NiCl2 (10-14), reaction Ni* + 2 Cl* + 2 HCOOH(g) → Ni vacancy + Ni(HCOO)2(g) + 2 HCl(g) at a top Ni atom (originally bonded to 5 Cl), surface area of 1.44 nm² per cell | ωB97M-V//r2SCAN+rVV10 (remark: r2SCAN+rVV10 missed its lab check on which materials etch; another spin state is close in energy) | overall reaction energy per atom removed: 3.78 eV
non-crystalline HfOF2, reaction Hf* + 4 F* + HCl(g) → Hf vacancy + HfF3Cl(g) + HF(g) at a top Hf atom (originally bonded to 6 F), surface area of 1.39 nm² per cell | rev-vdW-DF2//r2SCAN+rVV10 (remark: r2SCAN+rVV10 missed its lab check on which materials etch; one site of one small amorphous model) | overall reaction energy per atom removed: 2.46 eV
LaF3 bulk (P-3c1), etch reaction LaF3(s) + 2 HBr(g) → LaFBr2(g) + 2 HF(g) | rev-vdW-DF2//r2SCAN+rVV10 (remark: only r2SCAN+rVV10 has a lab check's verdict) | overall reaction energy per atom removed: 4.02 eV
HfF4 (100), reaction Hf* + 4 F* + 4 CH3OH(g) → Hf vacancy + Hf(OCH3)4(g) + 4 HF(g) at a top Hf atom (originally bonded to 6 F), surface area of 1.52 nm² per cell | rev-vdW-DF2//r2SCAN+rVV10 (remark: r2SCAN+rVV10 missed its lab check on which materials etch) | overall reaction energy per atom removed: 4.47 eV
amorphous Al2O3 with 7.2 F per nm², reaction Al* + 3 F* + 3 HCl(g) → Al vacancy + AlCl3(g) + 3 HF(g) at a top Al atom (originally bonded to 2 O and 2 F), 1.11 nm² cell | ωB97M-V//r2SCAN+rVV10 (remark: r2SCAN+rVV10 missed its lab check on which materials etch; one patch of a glass that a learned potential made; the surface is metastable, as it has a lower form) | overall reaction energy per atom removed: 3.81 eV
(111) surface of rhodium with one adatom, reaction Rh* + Hacac(g) → Rh(acac)(g) + 0.5 H2(g) at the added Rh atom (originally bonded to 3 Rh), surface area of 1.55 nm² per cell | r2SCAN+rVV10 (remark: not checked against measurements; another spin state is close in energy; r2SCAN+rVV10's magnetism here may be an artefact) | overall reaction energy per atom removed: 2.65 eV
fluorinated bixbyite In2O3(111), with 3.4 F per nm², reaction In* + 3 F* + 2 Ga(NMe2)3(g) → In vacancy + InF(NMe2)2(g) + 2 GaF(NMe2)2(g) at a top In atom (originally bonded to 3 O and 3 F), 1.78 nm² cell | r2SCAN+rVV10 (remark: this method missed its lab check on which materials etch) | overall reaction energy per atom removed: 6.14 eV
MgCl2 (10-14), reaction Mg* + 2 Cl* + 2 THF(g) → Mg vacancy + MgCl2(THF)2(g) at a top Mg atom (originally bonded to 5 Cl), surface area of 1.56 nm² per cell | RPBE//r2SCAN+rVV10 (remark: not checked against measurements) | overall reaction energy per atom removed: 0.41 eV
fluorinated (111) facet of bixbyite Y2O3 carrying 3.1 F per square nanometre, reaction Y* + 3 F* + 2 Hacac(g) → Y vacancy + YF(acac)2(g) + 2 HF(g) at a top Y atom (originally bonded to 3 O and 3 F), surface area of 1.94 nm² per cell | RPBE//r2SCAN+rVV10 (remark: r2SCAN+rVV10 missed its lab check on which materials etch) | overall reaction energy per atom removed: 5.35 eV
clean (10-10) facet of wurtzite-structure ZnO, reaction Zn* + 2 HCl(g) + pyridine(g) → Zn vacancy holding 2 H + ZnCl2(py)(g) (py = pyridine) at a top Zn atom (originally bonded to 3 O), surface area of 1.34 nm² per cell | HSE06-D3(BJ)//r2SCAN+rVV10 (remark: not checked against measurements) | overall reaction energy per atom removed: -2.32 eV
α-AlF3(01-12) (CN = 5 site), reaction Al* + 3 F* + 3 HBr(g) → Al vacancy + AlBr3(g) + 3 HF(g) at a top Al atom (originally bonded to 5 F), surface area of 1.92 nm² per cell | RPBE//r2SCAN+rVV10 (remark: r2SCAN+rVV10 missed its lab check on which materials etch) | overall reaction energy per atom removed: 3.83 eV
adsorbate-free MgO(100), reaction Mg* + 2 CH3OH(g) → Mg vacancy holding 2 H + Mg(OCH3)2(g) at a top Mg atom (originally bonded to 5 O), surface area of 1.41 nm² per cell | ωB97M-V//r2SCAN+rVV10 (remark: r2SCAN+rVV10 missed its lab check on which materials etch) | overall reaction energy per atom removed: 2.84 eV
SnO2 bulk (P42/mnm), etch reaction SnO2(s) + 4 HCOOH(g) → Sn(HCOO)4(g) + 2 H2O(g) | RPBE//r2SCAN+rVV10 (remark: only r2SCAN+rVV10 has a lab check's verdict) | overall reaction energy per atom removed: -0.04 eV
amorphous HfF4, reaction Hf* + 4 F* + 2 SiBr4(g) → Hf vacancy + HfF2Br2(g) + 2 SiFBr3(g) at a top Hf atom (originally bonded to 6 F), 1.39 nm² cell | ωB97M-V//r2SCAN+rVV10 (remark: r2SCAN+rVV10 missed its lab check on which materials etch; one site of one small amorphous model) | overall reaction energy per atom removed: 2.35 eV
non-crystalline HfO2 with 6.7 F atoms per square nanometre, reaction Hf* + 4 F* + 4 HNMe2(g) → Hf vacancy + Hf(NMe2)4(g) + 4 HF(g) at a top Hf atom (originally bonded to 5 F and 1 O), surface area of 1.19 nm² per cell | RPBE//r2SCAN+rVV10 (remark: r2SCAN+rVV10 missed its lab check on which materials etch; one patch of a glass that a learned potential made; the surface is metastable, as it has a lower form) | overall reaction energy per atom removed: 6.73 eV
MgF2 (110), reaction Mg* + 2 F* + 2 CO(g) → Mg vacancy + MgF2(CO)2(g) at a top Mg atom (originally bonded to 5 F), surface area of 1.58 nm² per cell | rev-vdW-DF2//r2SCAN+rVV10 (remark: not checked against measurements) | overall reaction energy per atom removed: 4.64 eV
amorphous AlOF, reaction Al* + 3 F* + PMe3(g) → Al vacancy + AlF3(PMe3)(g) at a top Al atom (originally bonded to 4 F and 2 O), in a rebuilt form of the surface, 1.39 nm² cell | RPBE//r2SCAN+rVV10 (remark: not checked against measurements; one site of one small amorphous model) | overall reaction energy per atom removed: 1.73 eV
(100) face of β-ZrF4, reaction Zr* + 4 F* + 4 NH3(g) → Zr vacancy + Zr(NH2)4(g) + 4 HF(g) at a top Zr atom (originally bonded to 6 F), surface area of 1.54 nm² per cell | ωB97M-V//r2SCAN+rVV10 (remark: r2SCAN+rVV10 missed its lab check on which materials etch) | overall reaction energy per atom removed: 8.60 eV
SrF2 (111), reaction Sr* + 2 F* + Sn(acac)2(g) → Sr vacancy + SrF(acac)(g) + SnF(acac)(g) at a top Sr atom (originally bonded to 7 F), surface area of 1.29 nm² per cell | r2SCAN+rVV10 (remark: this method missed its lab check on which materials etch) | overall reaction energy per atom removed: 6.06 eV
LaCl3(10-10), reaction La* + 3 Cl* + 2 pyridine(g) → La vacancy + LaCl3(py)2(g) (py = pyridine) at a top La atom (originally bonded to 8 Cl), 1.96 nm² cell | RPBE//r2SCAN+rVV10 (remark: not checked against measurements) | overall reaction energy per atom removed: 0.49 eV
bulk InF3 (R-3c), etch reaction InF3(s) + 3 Hhfac(g) → In(hfac)3(g) + 3 HF(g) | rev-vdW-DF2//r2SCAN+rVV10 (remark: only r2SCAN+rVV10 has a lab check's verdict) | overall reaction energy per atom removed: 1.35 eV
bulk ZnF2 (P42/mnm), etch reaction ZnF2(s) + 2 H2(g) → ZnH2(g) + 2 HF(g) | ωB97M-V//r2SCAN+rVV10 (remark: only r2SCAN+rVV10 has a lab check's verdict) | overall reaction energy per atom removed: 3.58 eV
fluorinated monoclinic ZrO2(-111), with 18.0 F per nm², reaction Zr* + 4 F* + HCOOH(g) → Zr vacancy + ZrF3(HCOO)(g) + HF(g) at a top Zr atom (originally bonded to already come out onto the surface, 6.4 Å from its site, and has 6 F), in a rebuilt form of the surface, 1.33 nm² cell | rev-vdW-DF2//r2SCAN+rVV10 (remark: r2SCAN+rVV10 missed its lab check on which materials etch; the surface has many rebuilt forms, and lower ones may exist; the surface is metastable, as it has a lower form) | overall reaction energy per atom removed: 2.30 eV
fluorinated β-Ga2O3(010) with 11.6×10¹⁴ F/cm², reaction Ga* + 3 F* + 3 Zn(C2H5)2(g) → Ga vacancy + Ga(C2H5)3(g) + 3 ZnF(C2H5)(g) at a top Ga atom (originally bonded to 3 F and 2 O), surface area of 1.37 nm² per cell | RPBE//r2SCAN+rVV10 (remark: r2SCAN+rVV10 missed its lab check on which materials etch; the surface is metastable, as it has a lower form) | overall reaction energy per atom removed: 1.52 eV
ScF3(100), fivefold site, reaction Sc* + 3 F* + 3 Si(CH3)3(OCH3)(g) → Sc vacancy + Sc(OCH3)3(g) + 3 SiF(CH3)3(g) at a top Sc atom (originally bonded to 5 F), surface area of 1.62 nm² per cell | ωB97M-V//r2SCAN+rVV10 (remark: r2SCAN+rVV10 missed its lab check on which materials etch; the vacancy's form may be peculiar to r2SCAN+rVV10) | overall reaction energy per atom removed: 5.50 eV
YF3 (010), reaction Y* + 3 F* + Ga(NMe2)3(g) → Y vacancy + YF2(NMe2)(g) + GaF(NMe2)2(g) at a top Y atom (originally bonded to 8 F), surface area of 1.66 nm² per cell | rev-vdW-DF2//r2SCAN+rVV10 (remark: r2SCAN+rVV10 missed its lab check on which materials etch) | overall reaction energy per atom removed: 6.24 eV
CuCl2 bulk (C2/m), etch reaction CuCl2(s) + DME(g) → CuCl2(DME)(g) (DME = 1,2-dimethoxyethane) | HSE06-D3(BJ)//r2SCAN+rVV10 (remark: only r2SCAN+rVV10 has a lab check's verdict) | overall reaction energy per atom removed: 0.98 eV
ZnCl2 bulk (Pna21), etch reaction ZnCl2(s) + NMe3(g) → ZnCl2(NMe3)(g) | RPBE//r2SCAN+rVV10 (remark: only r2SCAN+rVV10 has a lab check's verdict) | overall reaction energy per atom removed: -0.14 eV
NiF2(110), reaction Ni* + 2 F* + 2 SiCl4(g) → Ni vacancy + NiCl2(g) + 2 SiFCl3(g) at a top Ni atom (originally bonded to 5 F), 1.20 nm² cell | HSE06-D3(BJ)//r2SCAN+rVV10 (remark: r2SCAN+rVV10 missed its lab check on which materials etch) | overall reaction energy per atom removed: 3.09 eV